3C-carborundum (space group F-43m), oxygen-for-carbon substitution, total magnetic moment 0 μB for q = +2 and 1 μB for q = +1 | DD-r2SCAN (remark: such values missed their lab check) | Franck–Condon relaxation energy in charge state +2 after a vertical transition from charge state +1: 0.12 eV | electron–phonon coupling strength (Huang–Rhys factor) in charge state +2, from the geometry of charge state +1: 1.1 | effective phonon energy at charge +2, +2/+1 configuration coordinate: 83 meV | Franck–Condon relaxation energy in charge state +1 after a vertical transition from charge state +2: 0.12 eV | electron–phonon coupling strength (Huang–Rhys factor) in charge state +1, from the geometry of charge state +2: 1.1 | effective phonon energy at charge +1, +2/+1 configuration coordinate: 81 meV
baddeleyite-type hafnium dioxide, nitrogen-nitrogen pair (N_O–N_O), first O site 4-coordinate by Hf, mean 2.20 Å, second O site 4-coordinate by Hf, mean 2.20 Å, spin-only moments 0 μB (charge 0) and 1 μB (charge -1), charge 0 in a higher-lying local minimum | HISS (remark: one charge is never the lowest (negative U); a lower electronic state was found; such values missed their lab check) | Franck–Condon relaxation energy in charge state 0 after a vertical transition from charge state -1: 2.63 eV | electron–phonon coupling strength (Huang–Rhys factor) in charge state 0, from the geometry of charge state -1: 53 | effective phonon energy at charge 0, 0/-1 configuration coordinate: 47 meV | Franck–Condon relaxation energy in charge state -1 after a vertical transition from charge state 0: 3.39 eV | electron–phonon coupling strength (Huang–Rhys factor) in charge state -1, from the geometry of charge state 0: 93 | effective phonon energy at charge -1, 0/-1 configuration coordinate: 35 meV
monoclinic gallia, molybdenum-for-gallium substitution, Ga sublattice position coordinated by 6 O atoms, mean separation 2.00 Å, total spin magnetization 0 μB (charge state +3), 1 μB (charge state +2), metastable state of the +3 defect | HSE (remark: such values missed their lab check) | Franck–Condon relaxation energy in charge state +3 after a vertical transition from charge state +2: 1.06 eV | electron–phonon coupling strength (Huang–Rhys factor) in charge state +3, from the geometry of charge state +2: 28 | effective phonon energy at charge +3, +3/+2 configuration coordinate: 32 meV | Franck–Condon relaxation energy in charge state +2 after a vertical transition from charge state +3: 1.13 eV | electron–phonon coupling strength (Huang–Rhys factor) in charge state +2, from the geometry of charge state +3: 29 | effective phonon energy at charge +2, +3/+2 configuration coordinate: 33 meV
HfZrO4 (hafnium zirconate) (space group Pc), strontium-for-hafnium substitution, total magnetic moment 1 μB for q = -1 and 0 μB for q = -2 | HSE (remark: one charge is never the lowest (negative U); from an extrapolated curve; such values missed their lab check) | Franck–Condon relaxation energy in charge state -1 after a vertical transition from charge state -2: 1.24 eV | electron–phonon coupling strength (Huang–Rhys factor) in charge state -1, from the geometry of charge state -2: 34
diamond (carbon), substitutional silver impurity, total magnetic moment 2 μB for q = +1 and 3 μB for q = 0 | r²SCAN (remark: the spin is unsure; such values missed their lab check) | Franck–Condon relaxation energy in charge state +1 after a vertical transition from charge state 0: 0.15 eV | electron–phonon coupling strength (Huang–Rhys factor) in charge state +1, from the geometry of charge state 0: 4.0 | effective phonon energy at charge +1, +1/0 configuration coordinate: 37 meV | Franck–Condon relaxation energy in charge state 0 after a vertical transition from charge state +1: 0.14 eV | electron–phonon coupling strength (Huang–Rhys factor) in charge state 0, from the geometry of charge state +1: 3.9 | effective phonon energy at charge 0, +1/0 configuration coordinate: 35 meV
quartz (silicon dioxide) (space group P3_221), fluorine-vacancy pair (F_O–V_O), total magnetic moment 0 μB for q = +1 and 1 μB for q = 0 | r²SCAN (remark: such values missed their lab check) | Franck–Condon relaxation energy in charge state +1 after a vertical transition from charge state 0: 2.02 eV | Franck–Condon relaxation energy in charge state 0 after a vertical transition from charge state +1: 2.37 eV
diamond cubic Si (space group Fd-3m), Ge on Si's site next to interstitial N, net spin 1 μB at charge 0 and 0 μB at charge -1, in a metastable form at charge -1 | r²SCAN (remark: one charge would lose its carrier to a band; such values missed their lab check) | Franck–Condon relaxation energy in charge state 0 after a vertical transition from charge state -1: 0.17 eV | electron–phonon coupling strength (Huang–Rhys factor) in charge state 0, from the geometry of charge state -1: 9.0 | effective phonon energy at charge 0, 0/-1 configuration coordinate: 19 meV | Franck–Condon relaxation energy in charge state -1 after a vertical transition from charge state 0: 0.11 eV | electron–phonon coupling strength (Huang–Rhys factor) in charge state -1, from the geometry of charge state 0: 7.0 | effective phonon energy at charge -1, 0/-1 configuration coordinate: 16 meV
wurtzite ZnO (space group P63mc), P on O's site, net spin 0 μB at charge +5 and 1 μB at charge +4, in a metastable form at charge +5 | HISS (remark: it has rearranged away from the named sites; the same atoms are lower as another defect; one charge is never the lowest (negative U); an unsure charge correction; from an extrapolated curve; such values missed their lab check) | Franck–Condon relaxation energy in charge state +4 after a vertical transition from charge state +5: 1.26 eV | electron–phonon coupling strength (Huang–Rhys factor) in charge state +4, from the geometry of charge state +5: 61
wurtzite aluminium nitride, titanium-hydrogen pair (Ti_Al–H_i), total magnetic moment 0 μB for q = 0 and 1 μB for q = -1 | DD-r2SCAN (remark: such values missed their lab check) | Franck–Condon relaxation energy in charge state 0 after a vertical transition from charge state -1: 0.80 eV | electron–phonon coupling strength (Huang–Rhys factor) in charge state 0, from the geometry of charge state -1: 9.1 | effective phonon energy at charge 0, 0/-1 configuration coordinate: 83 meV | Franck–Condon relaxation energy in charge state -1 after a vertical transition from charge state 0: 0.81 eV | electron–phonon coupling strength (Huang–Rhys factor) in charge state -1, from the geometry of charge state 0: 9.5 | effective phonon energy at charge -1, 0/-1 configuration coordinate: 79 meV
bixbyite indium sesquioxide, arsenic-for-oxygen substitution, total magnetic moment 1 μB for q = +4 and 0 μB for q = +3 | HISS (remark: it has rearranged away from the named sites; one charge is never the lowest (negative U); such values missed their lab check) | Franck–Condon relaxation energy in charge state +4 after a vertical transition from charge state +3: 1.04 eV | electron–phonon coupling strength (Huang–Rhys factor) in charge state +4, from the geometry of charge state +3: 47 | effective phonon energy at charge +4, +4/+3 configuration coordinate: 18 meV | Franck–Condon relaxation energy in charge state +3 after a vertical transition from charge state +4: 1.13 eV | electron–phonon coupling strength (Huang–Rhys factor) in charge state +3, from the geometry of charge state +4: 46 | effective phonon energy at charge +3, +4/+3 configuration coordinate: 21 meV
beta-Si3N4 (space group P63/m), B on Si's site next to O on N's site, on the N site with 3 Si neighbours at a mean 1.73 Å, net spin 0 μB at charge 0 and 1 μB at charge -1 | r²SCAN (remark: one charge is never the lowest (negative U); from an extrapolated curve; such values missed their lab check) | Franck–Condon relaxation energy in charge state -1 after a vertical transition from charge state 0: 0.76 eV | electron–phonon coupling strength (Huang–Rhys factor) in charge state -1, from the geometry of charge state 0: 10
wurtzite gallium(III) nitride, fluorine-sulfur pair (F_N–S_N), spin magnetic moments of 0 and 1 μB in charge states +3 and +2, respectively, metastable in charge state +3 | r²SCAN (remark: one charge is never the lowest (negative U); the pair isn't bound at some charges; such values missed their lab check) | Franck–Condon relaxation energy in charge state +3 after a vertical transition from charge state +2: 1.39 eV
zinc-blende GaAs (space group F-43m), As on Ga's site next to interstitial H, net spin 0 μB at charge +1 and 1 μB at charge 0, in a metastable form at charge +1 | HISS (remark: one charge is never the lowest (negative U); such values missed their lab check) | Franck–Condon relaxation energy in charge state +1 after a vertical transition from charge state 0: 0.14 eV | electron–phonon coupling strength (Huang–Rhys factor) in charge state +1, from the geometry of charge state 0: 6.7 | effective phonon energy at charge +1, +1/0 configuration coordinate: 21 meV | Franck–Condon relaxation energy in charge state 0 after a vertical transition from charge state +1: 0.15 eV | electron–phonon coupling strength (Huang–Rhys factor) in charge state 0, from the geometry of charge state +1: 7.0 | effective phonon energy at charge 0, +1/0 configuration coordinate: 21 meV
baddeleyite (zirconium oxide), arsenic-for-oxygen substitution, O sublattice position coordinated by 4 Zr atoms, mean separation 2.21 Å, total spin magnetization 0 μB (charge state +5), 1 μB (charge state +4), metastable state of the +5 defect | r²SCAN (remark: it has rearranged away from the named sites; one charge is never the lowest (negative U); an unsure charge correction; such values missed their lab check) | Franck–Condon relaxation energy in charge state +5 after a vertical transition from charge state +4: 1.37 eV | electron–phonon coupling strength (Huang–Rhys factor) in charge state +5, from the geometry of charge state +4: 47 | effective phonon energy at charge +5, +5/+4 configuration coordinate: 25 meV | Franck–Condon relaxation energy in charge state +4 after a vertical transition from charge state +5: 2.44 eV | electron–phonon coupling strength (Huang–Rhys factor) in charge state +4, from the geometry of charge state +5: 98 | effective phonon energy at charge +4, +5/+4 configuration coordinate: 23 meV
θ-Al2O3 (space group C2/m), vacancy of Al, on the Al site with 4 O neighbours at a mean 1.77 Å, net spin 2 μB at charge -1 and 1 μB at charge -2, in a metastable form at charge -1 | DD-r2SCAN (remark: such values missed their lab check) | Franck–Condon relaxation energy in charge state -1 after a vertical transition from charge state -2: 1.61 eV | electron–phonon coupling strength (Huang–Rhys factor) in charge state -1, from the geometry of charge state -2: 23 | effective phonon energy at charge -1, -1/-2 configuration coordinate: 63 meV | Franck–Condon relaxation energy in charge state -2 after a vertical transition from charge state -1: 1.70 eV | electron–phonon coupling strength (Huang–Rhys factor) in charge state -2, from the geometry of charge state -1: 23 | effective phonon energy at charge -2, -1/-2 configuration coordinate: 68 meV
A-type lanthanum(III) oxide, iron-for-lanthanum substitution, total magnetic moment 4 μB for q = -1 and 3 μB for q = -2 | r²SCAN (remark: it has rearranged away from the named sites; from an extrapolated curve; such values missed their lab check) | Franck–Condon relaxation energy in charge state -2 after a vertical transition from charge state -1: 1.23 eV